Formula, Symmetry, Method, Result
C4H4ClN3, Cmce, r2SCAN+rVV10, average C Bader charge 0.74 e; average H Bader charge 0.29 e; average N Bader charge -1.30 e; average Cl Bader charge -0.25 e
Ta3Nb2, I4/mmm, DFT-r2SCAN, average Ta Bader charge -0.07 e; average Nb Bader charge 0.10 e
Cl5 Na2 Tl1, Cmcm, r2SCAN+rVV10, average Na Bader charge 0.89 e; average Tl Bader charge 1.40 e; average Cl Bader charge -0.63 e
In3 Sb1 Zr12, Pmmm, DFT-r2SCAN, average Zr Bader charge 0.54 e; average In Bader charge -1.59 e; average Sb Bader charge -1.71 e
Ba2CoSi2O7, P-421m, r2SCAN+U, average Ba Bader charge 1.64 e; average Co Bader charge 1.39 e; average Si Bader charge 3.30 e; average O Bader charge -1.61 e
La2 Pt4 Y3, P2_1/c, DFT-r2SCAN, average La Bader charge 1.47 e; average Y Bader charge 1.65 e; average Pt Bader charge -1.97 e
C10H10CdCl2N2, P21/c, r2SCAN+rVV10, average N Bader charge -1.33 e; average H Bader charge 0.09 e; average Cd Bader charge 1.23 e; average C Bader charge 0.19 e; average Cl Bader charge -0.69 e
Li8ThO6, R-3, DFT-r2SCAN, average Li Bader charge 0.88 e; average Th Bader charge 2.61 e; average O Bader charge -1.61 e
Ga2 In9 Sn1, P4/mmm, DFT-r2SCAN, average In Bader charge 0.05 e; average Ga Bader charge -0.14 e; average Sn Bader charge -0.15 e
RbTcHCl6, P1, r2SCAN+rVV10, average Rb Bader charge 0.89 e; average Tc Bader charge 1.71 e; average H Bader charge 0.42 e; average Cl Bader charge -0.50 e
Ge2 Ir2 Tb1, P4/nmm, DFT-r2SCAN, average Tb Bader charge 1.74 e; average Ir Bader charge -1.19 e; average Ge Bader charge 0.32 e
Cu1 Ir2 Y3, Pnma, DFT-r2SCAN, average Y Bader charge 1.63 e; average Ir Bader charge -2.18 e; average Cu Bader charge -0.53 e
Ag2 Ge1 Sr1 Te4, I222, r2SCAN+rVV10, average Ag Bader charge 0.14 e; average Sr Bader charge 1.52 e; average Ge Bader charge 0.44 e; average Te Bader charge -0.56 e
Ag1 Au2 In1, Pmmn, DFT-r2SCAN, average Au Bader charge -0.48 e; average Ag Bader charge 0.13 e; average In Bader charge 0.82 e
Pt1 Rh1 Zr4, Cmmm, DFT-r2SCAN, average Rh Bader charge -1.60 e; average Pt Bader charge -1.93 e
PbBiCu4FeS6, Pmc21, DFT-r2SCAN, average Pb Bader charge 1.09 e; average Bi Bader charge 1.27 e; average Cu Bader charge 0.53 e; average Fe Bader charge 1.07 e; average S Bader charge -0.92 e
CuP2, Pna21, DFT-r2SCAN, average Cu Bader charge 0.31 e; average P Bader charge -0.16 e
Fe5 Ge1, P-3m1, DFT-r2SCAN, average Fe Bader charge 0.08 e; average Ge Bader charge -0.41 e
Au1 Pt4 Y1, F-43m, DFT-r2SCAN, average Y Bader charge 1.91 e; average Pt Bader charge -0.42 e; average Au Bader charge -0.24 e
Ga1 La2, Immm, DFT-r2SCAN, average La Bader charge 0.72 e; average Ga Bader charge -1.43 e
Ge1 La4 Rh1, C2/c, DFT-r2SCAN, average La Bader charge 0.85 e; average Rh Bader charge -1.56 e; average Ge Bader charge -1.85 e
Cs2GeS3, C2/m, r2SCAN+rVV10, average Cs Bader charge 0.82 e; average Ge Bader charge 1.41 e; average S Bader charge -1.02 e
As1 Au1 Sb2, R-3m, DFT-r2SCAN, average Au Bader charge -0.61 e; average Sb Bader charge 0.50 e; average As Bader charge -0.39 e
ZrTi2InC, P4/mmm, DFT-r2SCAN, average Zr Bader charge 1.40 e; average Ti Bader charge 1.25 e; average In Bader charge -1.53 e; average C Bader charge -2.36 e